Computed values

r2SCAN+rVV10, with faces that a learned potential relaxed and DFT didn't gives BaLa<sub>2</sub>O<sub>4</sub> (Fd-3m, No. 227) a 5 nm particle formation energy from slabs optimized with a machine learning potential rather than DFT of -3.284 eV atom⁻¹.

r2SCAN+rVV10, with faces that a learned potential relaxed and DFT didn't gives Ba2ZnSb2 (Ibam) a 5 nm particle formation energy from slabs optimized with a machine learning potential rather than DFT of -0.917 eV atom⁻¹.